DFT results

- ordered Hf0.5Zr0.5O2 (Pc): r2SCAN average volume per atom 11.2 Å³/atom
- MnAl2Te4 (I-42m), +3.6% shear strain between [001] and [100]: HSEsol calculated band gap Eg 1.86 eV
- Ta3SnS6 (P6_3/mcm), -3% (0001) biaxial strain: revPBE calculated band gap Eg 0.00 eV
- Bi2Sb4SeTe8 (Cm), +4.5% (100) biaxial strain: r2SCAN+D4 calculated band gap Eg 0.41 eV
- Co2PdPtNi2 (P3m1), +0.8% uniaxial strain along [0001]: PBEsol total magnetic moment per atom 0.92 μB per atom
- Cs2CdZnO3 (Pc): SevenNet-l3i5+D3(BJ) (machine-learned potential) ΔEf -1.20 eV atom⁻¹
- GeSi5 (C2/m), under uniaxial strain of -1% in the [001] direction: GFN1-xTB (tight binding) strain energy 1.050 meV atom⁻¹, tension-positive uniaxial stress -1.512 GPa
- WAs2 (I4/mmm): PBE+D3(BJ) (remark: without LO-TO splitting) highest phonon wavenumber at q = 0 (without LO–TO splitting) 211 1/cm
- TaVO5 (Pm), constrained to the TaNbO5 lattice: GW (G0W0 from PBE) calculated band gap Eg 1.54 eV
- NaScMn4As4 (C2/m), ε_biax = +2% in the (010) plane, all other strains zero: PBEsol average nearest-neighbour interatomic distance 2.486 Å, d_min(As–first shell) 2.354 Å, longest As bond length in the first coordination shell 3.057 Å
- α-quartz-type aluminium phosphate: PBEsol effective mass of electrons 0.51 m_e
- CdCrSeTe (R3m): PET-OMat-S (machine-learned potential) ΔEf -0.23 eV atom⁻¹
- ordered InTe0.25Se0.5S0.25 (P3m1): HSE06@PBE calculated band gap Eg 0.74 eV
- TiWN2 (P-6m2), at 2 GPa: PBEsol average volume per atom 9.6 Å³/atom
- LuYO3 (P3m1), under uniaxial strain of -0.5% in the [11-20] direction: PBEsol (remark: doubtful) longest Lu bond length in the first coordination shell 2.216 Å
- ordered In0.5Al1.5O3 (R-3): PBE (remark: doubtful) hole effective mass mh* harmonically averaged over directions 1.998 m_e
- ordered In0.5Ga0.25Al0.25N (P3m1), under 9 GPa: PBE average volume per atom 12.8 Å³/atom
- LiAgGa2 (P2/m): LDA DOS within ~0.4 eV of EF 0.278 states/eV per atom
- TaNbVSi6 (P2): PBE ΔEf -0.49 eV atom⁻¹
- ZrSi4C5 (R3m): PET-OMAD-S (machine-learned potential) ΔEf -0.11 eV atom⁻¹
- AuO2F6 (P-1), under 1.5 GPa: r2SCAN+D3(BJ) longest O bond length in the first coordination shell 1.164 Å, volumetric change -5.051 %
- Ge3C (Pmn2_1): GFN1-xTB (tight binding) calculated band gap Eg 0.00 eV
- calcite-type manganese carbonate: r2SCAN (remark: not the ground state) largest atomic spin magnetic moment 4.584 μB [expt.: ordered moment = 5 μB (calcite, for Mn)]
- NaIO2F2 (Cmcm), +1.2% biaxial strain in the (010) plane: PBEsol (remark: without LO-TO splitting) highest phonon wavenumber at q = 0 (without LO–TO splitting) 830 1/cm